{"formula": "Al2Ta2Ti", "sg": "P4/mbm, #127", "xc": "AM05", "DOS within ~0.2 eV of EF [states/eV per atom]": 0.671}
{"formula": "SnPt2MgSr", "sg": "I-4m2, #119", "xc": "SCAN", "DOS within ~0.2 eV of EF [states/eV per atom]": 0.433}
{"formula": "InGaAsSb", "sg": "P4mm", "case": "+0.75% biaxial strain in the (001) plane", "xc": "DFT (LDA)", "DOS within ~0.2 eV of EF [states/eV per atom]": 0.376, "mean Fermi velocity ⟨vF⟩ [10⁵ m/s]": 7.960, "strain-induced change in total energy [meV atom⁻¹]": 0.819, "direction-averaged in-plane stress σip (positive for tension) [GPa]": 0.748}
{"formula": "Cu3Ni", "sg": "Pm-3m, #221", "case": "constrained to the PtCu3 lattice", "xc": "DFT (LDA)", "DOS within ~0.2 eV of EF [states/eV per atom]": 0.650, "mean Fermi velocity ⟨vF⟩ [10⁵ m/s]": 4.076, "maximum local spin moment [μ_B]": 0.000}
{"formula": "HfGe", "sg": "Cmcm, #63", "xc": "hybrid DFT (HSE06)", "DOS within ~0.2 eV of EF [states/eV per atom]": 0.294}
{"formula": "HfAgZn2", "sg": "F-43m", "xc": "rSCAN", "DOS within ~0.2 eV of EF [states/eV per atom]": 0.332, "mean Fermi velocity ⟨vF⟩ [10⁵ m/s]": 7.277}
{"formula": "Co2LiSi", "sg": "Fm-3m, #225", "xc": "SCAN", "DOS within ~0.2 eV of EF [states/eV per atom]": 0.342, "mean Fermi velocity ⟨vF⟩ [10⁵ m/s]": 6.033}
{"formula": "Ti5Cd", "sg": "P-6m2, #187", "case": "P = 10 GPa", "xc": "optB88-vdW", "DOS within ~0.2 eV of EF [states/eV per atom]": 0.937}
{"formula": "Ti4CO", "sg": "P2/m, #10", "case": "constrained to the Zr4CO lattice", "xc": "DFT (r2SCAN)", "DOS within ~0.2 eV of EF [states/eV per atom]": 0.881}
{"formula": "D022 NbAl3", "sg": "I4/mmm", "case": "-2.4% biaxial strain in the (110) plane", "xc": "DFT-PBEsol", "DOS within ~0.2 eV of EF [states/eV per atom]": 0.155, "mean Fermi velocity ⟨vF⟩ [10⁵ m/s]": 2.891, "strain-induced change in total energy [meV atom⁻¹]": 20.52, "direction-averaged in-plane stress σip (positive for tension) [GPa]": -9.190}
{"formula": "WVIr2", "sg": "P4/mmm", "xc": "DFT-PBEsol", "DOS within ~0.2 eV of EF [states/eV per atom]": 0.827, "mean Fermi velocity ⟨vF⟩ [10⁵ m/s]": 4.645, "polycrystalline shear modulus in the Voigt-Reuss-Hill approximation [GPa]": 166.2, "VRH-averaged elastic modulus E [GPa]": 426.4, "elastic stiffness constant C11 [GPa]": 640.5, "elastic stiffness constant C12 [GPa]": 102.1}
{"formula": "IrMo5", "sg": "Cmmm, #65", "xc": "DFT (r2SCAN)", "DOS within ~0.2 eV of EF [states/eV per atom]": 1.054}
{"formula": "NbSi4C5", "sg": "P3m1, #156", "xc": "HLE17", "DOS within ~0.2 eV of EF [states/eV per atom]": 0.302}
{"formula": "tungsten digermanide (WGe2)", "sg": "I4/mmm, #139", "case": "uniaxial strain ∥ [110]: +1%, transverse dimensions constant", "xc": "SCAN", "DOS within ~0.2 eV of EF [states/eV per atom]": 0.177, "mean Fermi velocity ⟨vF⟩ [10⁵ m/s]": 4.717}
{"formula": "BaPt4Cd", "sg": "F-43m", "case": "+2% biaxial strain in the (001) plane, other dimensions held", "xc": "r2SCAN-L", "DOS within ~0.2 eV of EF [states/eV per atom]": 0.753, "strain-induced change in total energy [meV atom⁻¹]": 11.90, "direction-averaged in-plane stress σip (positive for tension) [GPa]": 4.806}
{"formula": "CuO", "sg": "P42/mmc", "case": "+1.5% biaxial strain in the (100) plane", "xc": "DFT-PBEsol", "DOS within ~0.2 eV of EF [states/eV per atom]": 0.565, "mean Fermi velocity ⟨vF⟩ [10⁵ m/s]": 2.923, "strain-induced change in total energy [meV atom⁻¹]": 4.605, "direction-averaged in-plane stress σip (positive for tension) [GPa]": 4.552}
{"formula": "Ca2Pd3Si", "sg": "R-3m", "xc": "DFT (LDA)", "DOS within ~0.2 eV of EF [states/eV per atom]": 0.340}
{"formula": "Nb2W3Mo4", "sg": "P-3m1", "case": "+1% biaxial strain in the (0001) plane, other dimensions held", "xc": "HISS", "DOS within ~0.2 eV of EF [states/eV per atom]": 0.274, "strain-induced change in total energy [meV atom⁻¹]": 6.554, "direction-averaged in-plane stress σip (positive for tension) [GPa]": 6.390}
{"formula": "AlGa4PSb4", "sg": "R3m, #160", "xc": "r2SCAN+SOC", "DOS within ~0.2 eV of EF [states/eV per atom]": 0.020}
{"formula": "SnMnZn", "sg": "P4/nmm, #129", "xc": "DFT-PBEsol", "remark": "not the ground state", "DOS within ~0.2 eV of EF [states/eV per atom]": 0.557, "spin polarization near the Fermi level [%]": -39.73, "polycrystalline shear modulus in the Voigt-Reuss-Hill approximation [GPa]": 48.19, "VRH-averaged elastic modulus E [GPa]": 124.0, "elastic stiffness constant C11 [GPa]": 151.4, "elastic stiffness constant C12 [GPa]": 67.76}
{"formula": "TiNbCN", "sg": "Pmm2", "xc": "DFT (r2SCAN)", "DOS within ~0.2 eV of EF [states/eV per atom]": 0.649, "mean Fermi velocity ⟨vF⟩ [10⁵ m/s]": 2.772, "Drude ħω_p (rms average over x, y and z) [eV]": 3.805, "product of resistivity and electron mean free path, averaged over directions [10⁻¹⁶ Ω m²]": 11.42}
{"formula": "Ta2NbSi2", "sg": "P4/mbm", "xc": "DFT (r2SCAN)", "DOS within ~0.2 eV of EF [states/eV per atom]": 0.563}
{"formula": "W2VZrN2", "sg": "Amm2, #38", "case": "constrained to the ZrTiW2N2 lattice", "xc": "DFT (r2SCAN)", "DOS within ~0.2 eV of EF [states/eV per atom]": 0.619, "Drude ħω_p (rms average over x, y and z) [eV]": 3.590, "product of resistivity and electron mean free path, averaged over directions [10⁻¹⁶ Ω m²]": 13.06}
{"formula": "SnCu5", "sg": "R32, #155", "xc": "DFT (LDA)", "DOS within ~0.2 eV of EF [states/eV per atom]": 0.275}
{"formula": "SnAu2Ba2As", "sg": "P-6m2, #187", "xc": "rMS-RPBEl", "DOS within ~0.2 eV of EF [states/eV per atom]": 0.511}
{"formula": "In2Sc2S", "sg": "R-3m, #166", "xc": "optPBE-vdW", "DOS within ~0.2 eV of EF [states/eV per atom]": 0.689}
{"formula": "Au2Ta", "sg": "P6_3/mmc, #194", "xc": "DFT (r2SCAN)", "DOS within ~0.2 eV of EF [states/eV per atom]": 0.618}
{"formula": "YEu4Ba", "sg": "P4/mmm, #123", "xc": "DFT-PBEsol", "DOS within ~0.2 eV of EF [states/eV per atom]": 1.706, "spin polarization near the Fermi level [%]": 26.55, "polycrystalline shear modulus in the Voigt-Reuss-Hill approximation [GPa]": 9.14, "VRH-averaged elastic modulus E [GPa]": 23.20, "elastic stiffness constant C11 [GPa]": 32.72, "elastic stiffness constant C12 [GPa]": 0.34}
{"formula": "IrRuMoMg", "sg": "F-43m, #216", "case": "constrained to the MgTaRuIr lattice", "xc": "TPSS", "DOS within ~0.2 eV of EF [states/eV per atom]": 1.329, "mean Fermi velocity ⟨vF⟩ [10⁵ m/s]": 1.982, "maximum local spin moment [μ_B]": 0.000}
{"formula": "CdZn2Ti3", "sg": "Cmmm, #65", "case": "constrained to the Ti3Zn2Ga lattice", "xc": "hybrid DFT (HSE06)", "DOS within ~0.2 eV of EF [states/eV per atom]": 0.428, "spin polarization near the Fermi level [%]": 5.99, "maximum local spin moment [μ_B]": 0.820}
{"formula": "B1 beryllium telluride", "xc": "r2SCAN+D3(BJ)", "DOS within ~0.2 eV of EF [states/eV per atom]": 0.274, "mean Fermi velocity ⟨vF⟩ [10⁵ m/s]": 6.903, "total energy per atom referenced to the zinc-blende (B3) structure [meV atom⁻¹]": 562.9}
{"formula": "Cu3AgIr", "sg": "Cm, #8", "case": "+2.4% equibiaxial strain in (001)", "xc": "HSE12s", "DOS within ~0.2 eV of EF [states/eV per atom]": 0.436, "strain-induced change in total energy [meV atom⁻¹]": 14.30, "direction-averaged in-plane stress σip (positive for tension) [GPa]": 6.392}